According to PBEsol, K2S3 (Cmc21) (-1.5% biaxial strain in the (001) plane) has a strain energy Es of 1.532 meV/atom and a mean biaxial stress (tension positive) of -0.632 GPa.
According to PET-OMat-S (machine-learned potential), HfTi4C2N3 (Imm2) has a G_VRH of 174.0 GPa and a Young's modulus (Voigt–Reuss–Hill average) of 425.2 GPa.